Task: estimate the DFT-r2SCAN result for orthorhombic In3Ga2P3As2 (Imm2) (biaxial ε_∥ = +2%, (001) plane).
Answer: min. optical phonon freq. at Γ (imag. as negative) 52.90 cm-1